r2SCAN with half a core hole predicts that an O atom (neighbours Ga at 1.86 Å (which has 5 O), Ga at 1.90 Å (4 O), In at 2.12 Å (6 O)) in amorphous In-Ga-Zn oxide (In:Ga:Zn = 2:3:1) (defect-free, quenched sample 6, 1 eV broadening, energy scale calibrated to ZnO's measured peak) (remark: such values missed their lab check; a learned potential made the glass) has an onset of the O K-edge absorption (where the cross-section reaches 0.25 Mb) of 531.90 eV, a centroid of the O K-edge absorption (over 528 to 548 eV) of 539.19 eV, a peak energy of the O K-edge absorption (1st of 3 peaks) of 534.3 eV, a peak energy of the O K-edge absorption (2nd of 3 peaks) of 538.6 eV and a peak energy of the O K-edge absorption (3rd of 3 peaks) of 542.9 eV.
r2SCAN with half a core hole gives an O atom (of a hydroxyl; neighbours Zn at 2.06 Å (which has 4 O), In at 2.23 Å (6 O), In at 2.31 Å (6 O); H at 0.980 Å; 0.98 Å from the defect) at interstitial H (charge +1; as a hydroxyl; nearest metals In at 2.6 Å, Zn at 2.6 Å, In at 2.7 Å, In at 3.1 Å and In at 3.2 Å) in amorphous indium zinc oxide with an atomic In:Zn ratio of 2:1 (1 eV broadening, energy scale calibrated to ZnO's measured peak) (remark: such values missed their lab check; a learned potential made the glass; includes a lasting rearrangement of the glass) an onset of the O K-edge absorption (where the cross-section reaches 0.25 Mb) of 533.51 eV, a centroid of the O K-edge absorption (over 528 to 548 eV) of 540.03 eV and a peak energy of the O K-edge absorption (the only peak) of 539.0 eV.
LAK with a full core hole on r2SCAN geometries gives an O atom (neighbours Ga at 1.88 Å (which has 4 O), Ga at 1.98 Å (4 O), In at 2.04 Å (5 O)) in low-density non-crystalline InGaZnO4 (mass density 5.53 g/cm³) (defect-free, quenched sample 6, 1 eV broadening, energy scale calibrated to ZnO's measured peak) (remark: such values missed their lab check; a learned potential made the glass) an onset of the O K-edge absorption (where the cross-section reaches 0.25 Mb) of 531.68 eV, a centroid of the O K-edge absorption (over 528 to 548 eV) of 538.60 eV, a peak energy of the O K-edge absorption (1st of 3 peaks) of 534.3 eV, a peak energy of the O K-edge absorption (2nd of 3 peaks) of 538.1 eV and a peak energy of the O K-edge absorption (3rd of 3 peaks) of 545.2 eV.
LAK with a full core hole on r2SCAN geometries predicts that an O atom (neighbours Ga at 1.83 Å (which has 4 O), Ga at 1.93 Å (5 O), In at 2.11 Å (5 O)) in amorphous indium gallium oxide with an atomic In:Ga ratio of 1:2 (defect-free, quenched sample 7, 1 eV broadening, energy scale calibrated to ZnO's measured peak) (remark: such values missed their lab check; a learned potential made the glass) has an onset of the O K-edge absorption (where the cross-section reaches 0.25 Mb) of 532.21 eV, a centroid of the O K-edge absorption (over 528 to 548 eV) of 538.88 eV, a peak energy of the O K-edge absorption (1st of 4 peaks) of 534.3 eV, a peak energy of the O K-edge absorption (2nd of 4 peaks) of 537.2 eV, a peak energy of the O K-edge absorption (3rd of 4 peaks) of 539.5 eV and a peak energy of the O K-edge absorption (4th of 4 peaks) of 545.3 eV.
r2SCAN with half a core hole gives an O atom (neighbours Ga at 1.83 Å (which has 4 O), Ga at 1.95 Å (5 O), In at 2.07 Å (4 O); 2.74 Å from the defect) at an O vacancy (charge +2; the missing O was bonded to 1 In and 2 Ga; nearest metals Ga at 2.2 Å, Ga at 2.4 Å, Ga at 2.8 Å, Ga at 2.8 Å and In at 2.9 Å) in amorphous indium gallium oxide with an atomic In:Ga ratio of 1:5 (1 eV broadening, energy scale calibrated to ZnO's measured peak) (remark: such values missed their lab check; a learned potential made the glass) an onset of the O K-edge absorption (where the cross-section reaches 0.25 Mb) of 532.08 eV, a centroid of the O K-edge absorption (over 528 to 548 eV) of 538.99 eV, a peak energy of the O K-edge absorption (1st of 4 peaks) of 536.5 eV, a peak energy of the O K-edge absorption (2nd of 4 peaks) of 538.6 eV, a peak energy of the O K-edge absorption (3rd of 4 peaks) of 542.9 eV and a peak energy of the O K-edge absorption (4th of 4 peaks) of 546.0 eV.
r2SCAN with a full core hole gives an O atom (of a hydroxyl; neighbours Ga at 1.93 Å (which has 4 O), Ga at 1.98 Å (5 O); H at 1.003 Å; 1.0 Å from the defect) at interstitial H (charge +1; as a hydroxyl; nearest metals Ga at 2.3 Å, Ga at 2.4 Å, Ga at 2.7 Å, Ga at 3.0 Å and Ga at 3.0 Å) in a-In–Ga–Zn–O with cation ratio In:Ga:Zn = 1:4:1 (1 eV broadening, energy scale calibrated to ZnO's measured peak) (remark: such values missed their lab check; a learned potential made the glass) an onset of the O K-edge absorption (where the cross-section reaches 0.25 Mb) of 533.88 eV, a centroid of the O K-edge absorption (over 528 to 548 eV) of 539.56 eV, a peak energy of the O K-edge absorption (1st of 2 peaks) of 535.4 eV and a peak energy of the O K-edge absorption (2nd of 2 peaks) of 540.4 eV.
LAK with a full core hole on r2SCAN geometries gives an O atom (neighbours Ga at 1.83 Å (which has 4 O), Zn at 1.93 Å (4 O), Ga at 2.10 Å (5 O)) in amorphous gallium zinc oxide with an atomic Ga:Zn ratio of 2:1 (defect-free, quenched sample 6, 1 eV broadening, energy scale calibrated to ZnO's measured peak) (remark: such values missed their lab check; a learned potential made the glass) an onset of the O K-edge absorption (where the cross-section reaches 0.25 Mb) of 531.61 eV, a centroid of the O K-edge absorption (over 528 to 548 eV) of 538.67 eV, a peak energy of the O K-edge absorption (1st of 2 peaks) of 533.2 eV and a peak energy of the O K-edge absorption (2nd of 2 peaks) of 538.8 eV.
LAK with a full core hole on r2SCAN geometries gives an O atom (neighbours Ga at 1.82 Å (which has 4 O), In at 2.17 Å (6 O), Ga at 2.23 Å (6 O), In at 2.28 Å (6 O)) in amorphous indium gallium oxide with an atomic In:Ga ratio of 2:1 (defect-free, quenched sample 5, rearranged to a lower form, 1 eV broadening, energy scale calibrated to ZnO's measured peak) (remark: such values missed their lab check; a learned potential made the glass) an onset of the O K-edge absorption (where the cross-section reaches 0.25 Mb) of 532.36 eV, a centroid of the O K-edge absorption (over 528 to 548 eV) of 538.26 eV, a peak energy of the O K-edge absorption (1st of 3 peaks) of 535.0 eV, a peak energy of the O K-edge absorption (2nd of 3 peaks) of 537.2 eV and a peak energy of the O K-edge absorption (3rd of 3 peaks) of 540.2 eV.
r2SCAN with a full core hole gives an O atom (neighbours Zn at 2.00 Å (which has 5 O), Zn at 2.02 Å (4 O), Zn at 2.16 Å (5 O), In at 2.18 Å (5 O); 2.75 Å from the defect) at an O vacancy (charge 0; the missing O was bonded to 3 In; nearest metals In at 1.8 Å, In at 1.9 Å, In at 2.2 Å, Zn at 3.4 Å and Zn at 3.5 Å) in amorphous indium zinc oxide with an atomic In:Zn ratio of 5:1 (1 eV broadening, energy scale calibrated to ZnO's measured peak) (remark: such values missed their lab check; a learned potential made the glass; it may ionize in a larger cell; includes a lasting rearrangement of the glass) an onset of the O K-edge absorption (where the cross-section reaches 0.25 Mb) of 531.56 eV, a centroid of the O K-edge absorption (over 528 to 548 eV) of 538.27 eV, a peak energy of the O K-edge absorption (1st of 3 peaks) of 534.5 eV, a peak energy of the O K-edge absorption (2nd of 3 peaks) of 537.4 eV and a peak energy of the O K-edge absorption (3rd of 3 peaks) of 541.5 eV.
r2SCAN with a full core hole gives an O atom (neighbours Ga at 1.85 Å (which has 4 O), Ga at 1.88 Å (4 O), Zn at 1.96 Å (5 O), In at 2.52 Å (6 O)) in amorphous In-Ga-Zn oxide (In:Ga:Zn = 3:2:1) (defect-free, quenched sample 3, 1 eV broadening, energy scale calibrated to ZnO's measured peak) (remark: such values missed their lab check; a learned potential made the glass) an onset of the O K-edge absorption (where the cross-section reaches 0.25 Mb) of 532.62 eV, a centroid of the O K-edge absorption (over 528 to 548 eV) of 538.88 eV, a peak energy of the O K-edge absorption (1st of 3 peaks) of 535.9 eV, a peak energy of the O K-edge absorption (2nd of 3 peaks) of 538.6 eV and a peak energy of the O K-edge absorption (3rd of 3 peaks) of 540.2 eV.